Formula & Case & Method & Deformation energy of the surface [eV] & Deformation energy of the adsorbate [eV] & Interaction energy of the deformed adsorbate and surface [eV] & Nonlocal dispersion term of the adsorption energy [eV] \\
\hline
[AlMe2(OiPr)]2 adsorbed on α-cristobalite SiO2(101) with 4.9 single silanols per nm² & molecularly adsorbed at 0.61 per nm² & r2SCAN+rVV10 & 0.20 & 0.12 & -1.26 & -0.57 \\